Simulation summary

Within LAK on r²SCAN geometries, an H atom (of a hydroxyl; nearest O at 0.998 and 1.64 Å; its O has Zn at 1.91 Å (which has 3 O), In at 2.11 Å (6 O), Zn at 2.40 Å (5 O)) at interstitial H (charge -1; as a hydroxyl; nearest metals Zn at 2.2 Å, Zn at 2.4 Å, In at 2.8 Å, Ga at 2.9 Å and Zn at 3.1 Å) in amorphous InGaZnO4 (remark: such values missed their lab check, which had only other elements; a learned potential made the glass; metals trap two of the electrons, and in HSE06 such forms are almost never as stable as charge +1; includes a lasting rearrangement of the glass) is found to have a ²H quadrupolar coupling constant (C_Q) of 0.195 MHz and an EFG asymmetry parameter η of 0.10.